TiOs (B2) with Os richness of 0.5 by PBE (five facets) → ⟨γ⟩ 2.58 J m⁻², spread in work function 263 meV, average surface stress f 2.24 N/m